DFT results

Formula; Space group; Theory; Result
Ni1 Sn1 Y1; #62; DFT-r2SCAN; "Ni–Sn nearest-neighbor distance 2.58 angstrom; Y–Ni nearest-neighbor distance 3.02 angstrom"
K1 Pu1 S3 Sn1; #11; r2SCAN+rVV10; "Sn–S nearest-neighbor distance 2.55 angstrom; Pu–S nearest-neighbor distance 2.76 angstrom; K–S nearest-neighbor distance 3.19 angstrom"
Cu2In2Te3S; C2; r2SCAN+rVV10; "Cu–S nearest-neighbor distance 2.27 angstrom; In–S nearest-neighbor distance 2.54 angstrom; Cu–Te nearest-neighbor distance 2.57 angstrom"
Nb2 P1 S10 Tl1; #7; r2SCAN+rVV10; "P–S nearest-neighbor distance 1.98 angstrom; dNN(S–S) 2.03 angstrom; Nb–S nearest-neighbor distance 2.47 angstrom; Tl–S nearest-neighbor distance 3.12 angstrom"
Sc2Co12P7; P-6; DFT-r2SCAN; "Co–P nearest-neighbor distance 2.11 angstrom; Sc–P nearest-neighbor distance 2.73 angstrom"
C1 Co1 Gd1; #131; DFT-r2SCAN; "Co–C nearest-neighbor distance 1.82 angstrom; Gd–C nearest-neighbor distance 2.54 angstrom"
Ca4Ti3O10; Pbca; DFT-r2SCAN; "Ti–O nearest-neighbor distance 1.92 angstrom; Ca–O nearest-neighbor distance 2.29 angstrom"
Cl2 Pd1 Se2; #12; r2SCAN+rVV10; "Pd–Cl nearest-neighbor distance 2.32 angstrom; dNN(Se–Se) 2.35 angstrom"